First-principles data

optB88-vdW predicts that the (010) surface plane of ZrGa2-type Al₂Ti (17.9 Å thick film) has a calculated band gap of 0.00 eV.